Calculated properties

Task: estimate the r2SCAN+rVV10 result for tetragonal LaIrSb [I41md, No. 109].
Answer: DOS at the Fermi level (SOC included) 0.44 per eV per atom

Q: What does r²SCAN give for tetragonal Sr2Pd4PtSb3 [P-4m2, No. 115]?
A: The DOS at the Fermi level (SOC included) is 0.54 per eV per atom.

Q: What does r²SCAN give for monoclinic Hf2TiNi2Pt2As4 [Pm, No. 6]?
A: The DOS at the Fermi level (SOC included) is 0.25 per eV per atom.

Q: What does r²SCAN give for BaNiIrCu [R3m]?
A: The DOS at the Fermi level (SOC included) is 0.42 per eV per atom.

Q: What does r²SCAN give for Nb4AuZnC2 [P-6m2]?
A: The DOS at the Fermi level (SOC included) is 0.53 per eV per atom.

Q: What does r²SCAN give for tetragonal SrIr2Ga2B [P4/mmm, No. 123]?
A: The DOS at the Fermi level (SOC included) is 0.57 per eV per atom.

Q: What does r²SCAN give for tetragonal SrPt2Ga2 [I4/mmm, No. 139]?
A: The DOS at the Fermi level (SOC included) is 0.45 per eV per atom.

Q: What does r²SCAN give for orthorhombic Fe14IrZn [Cmmm, No. 65]?
A: The DOS at the Fermi level (SOC included) is 0.48 per eV per atom and the SOC-corrected cohesive energy is 4.56 eV/atom.

Q: What does r²SCAN give for orthorhombic V3Rh2Ir3 [Immm, No. 71]?
A: The DOS at the Fermi level (SOC included) is 0.77 per eV per atom and the SOC-corrected cohesive energy is 5.93 eV/atom.

Task: estimate the r²SCAN result for tetragonal Ta4Zn5 [I4/mmm, No. 139].
Answer: DOS at the Fermi level (SOC included) 0.44 per eV per atom and SOC-corrected cohesive energy 4.22 eV/atom

Task: estimate the r²SCAN result for orthorhombic In12Ga3Sn [Pmmm, No. 47].
Answer: DOS at the Fermi level (SOC included) 0.44 per eV per atom

Q: What does r²SCAN give for CrPd5Bi [P4/mmm]?
A: The DOS at the Fermi level (SOC included) is 0.74 per eV per atom.